Simulation summary

1. In₃Ga₃As₂P₃Sb (space group No. 6): DFT (PBE) crystal density 4.876 g/cm^3, average nearest-neighbor distance 2.505 Å, cell parameter a 7.273 Å, unit cell dimension b 4.204 Å, cell parameter along the c axis 10.23 Å, angle β between the conventional lattice vectors a and c 90.81 deg
2. KNaAu₂ intermetallic (space group No. 123), (110)-oriented surface, d_slab = 5.3 Å: RPBE CBM depth below vacuum 2.56 eV
3. Zr₃Si₃N₈ (space group No. 146), neutral Nᵢ, 28-atom host supercell: DFT-LDA (remark: doubtful) total magnetic moment per cell 0.001 μ_B, largest local magnetic moment (spin contribution) 0.000 μ_B
4. low-cristobalite AlPO₄: WC (remark: doubtful: it includes the strain energy of another functional's geometry) ΔE_f -2.69 eV/atom; vs expt.: AlPO4 (phase not stated): formation enthalpy = -1733.8 kJ/mol (single crystal, 298 K)
5. Pd₂Ni₃ intermetallic (space group No. 12), (001)-oriented surface, d_slab = 5.5 Å: DFT (PBE) magnetization M 0.60 Bohr magnetons per atom
6. Si₂C₃(001) slab (space group No. 12), d_slab = 4.2 Å: Tersoff (force field) surface formation energy 1.99 J/m2
7. LaScTe₃ (lanthanum scandium telluride) (space group No. 156): PBE0 computed band-gap energy 2.37 eV
8. TaNbAsP(010) slab (space group No. 7), d_slab = 14.3 Å: MACE-MPA-0 (machine-learned potential) surface formation energy 1.65 J/m2
9. B6P5N (space group P31m): MACE-MPA-0 (machine-learned potential) bulk modulus B 155 GPa
10. PtNiSiGe (space group No. 4): DFT-LDA closest atom–atom distance 2.313 Å
11. trigonal Se: vdW-DF2 computed band-gap energy 0.54 eV; vs expt.: band gap = 1.85 eV (300 K)
12. HfZrC2 (space group P4/mmm), (110) surface, 4.6 Å film: r2SCAN meta-GGA (remark: doubtful: it includes the strain energy of another functional's geometry) surface formation energy 1.83 J/m2
13. CdCuSb (space group F-43m), neutral Cd vacancy, 24-atom cell: DFT (PBE) (remark: doubtful: the k-mesh, or the interpolation on it, may be too coarse) density of states N(E) averaged over approximately E_F ± 0.4 eV 0.330 states/eV per atom
14. Hf₂SnS₃Se₃, two-dimensional crystal: HSE06 hybrid DFT IP 6.45 eV
15. TiGeSi (space group Fdd2): DFT (PBEsol) volume per atom 14.6 Å³/atom
16. Ga₂TeSe (space group No. 164): PBE+D3(BJ) (remark: doubtful) conduction-band effective mass 0.08 m_0
17. CuO (copper oxide) (space group No. 131), (101)-oriented surface, d_slab = 12.6 Å: r2SCAN meta-GGA density of states N(E) averaged over approximately E_F ± 0.2 eV 0.583 states/eV per atom
18. AlN (aluminum nitride), Ge_Al in a sheet, substituted fraction x = 1/16: PET-OMat-S (machine-learned potential) substitution energy 2.28 eV
19. Ta₂NbCN₂ (space group No. 1), neutral V_C, 36-atom host supercell: DFT (PBE) mean radial shift ⟨Δr⟩ of the defect's first neighbours (negative if inward) 0.023 Å, maximum host-atom displacement 0.068 Å
20. Pt (space group Fm-3m), (111) surface, 20.6 Å film: DFT (PBE) average nearest-neighbor distance 2.799 Å, slab thickness between the outermost nuclei 18.32 Å, closest atom–atom distance 2.796 Å
21. CuBiOTe(100) slab (space group No. 129), d_slab = 8.0 Å: PET-OMat-S (machine-learned potential) surface formation energy 0.29 J/m2
22. Cd2SSe (space group P4/mmm), (110) surface, 11.0 Å film: revPBE IP 4.98 eV
23. TiAg intermetallic (space group No. 129): WC density of states N(E) averaged over approximately E_F ± 0.2 eV 0.451 states/eV per atom
24. W₃MoS₂Se₆ (space group No. 6), neutral V_W (site 1 of 3), 24 atoms per supercell, pure elements as reference: PBE+D3(BJ) E_f 4.98 eV
25. Ti2NbN3 (space group I4/mmm), (001) surface, 6.4 Å film: DFT (PBEsol) work function Φ 3.14 eV
26. KPt₂Se₃ (potassium platinum selenide) (space group No. 166), neutral V_Se, 24-atom host supercell: r2SCAN meta-GGA mean radial shift ⟨Δr⟩ of the defect's first neighbours (negative if inward) -0.150 Å, maximum host-atom displacement 0.456 Å
27. Si6SnGe5 (space group P31m): GFN1-xTB (tight binding) polycrystalline P-wave velocity 5.745 km s⁻¹, transverse sound velocity v_t of the polycrystalline aggregate 3.101 km s⁻¹, elastic Debye temperature θ_D 359.0 K
28. CoIrPt4Ni2Si8 (space group Cm): DFT (PBE) Ir–neighbour distance averaged over the 10 closest atoms 2.640 Å, Co–neighbour distance averaged over the 10 closest atoms 2.587 Å
29. Mg₂TiGeO₆ (space group No. 146): HSE03 computed maximum bandgap in the neighbourhood of the Fermi energy 4.768 eV, computed E_LUMO − E_HOMO 4.768 eV
30. ZrTi2N3 (space group P-3m1), (10-10) surface, 10.6 Å film: PET-OMAD-S (machine-learned potential) surface formation energy 2.95 J/m2
31. CaBe2Ge2-type LaNi₂As₂, Si_As (5-fold site), Si doping level: 25%: rSCAN density of states N(E) averaged over approximately E_F ± 0.4 eV 0.497 states/eV per atom
32. MgCuAg (space group Imma): DFT (PBE) (remark: doubtful: it includes the strain energy of another functional's geometry) ΔE_f -0.06 eV/atom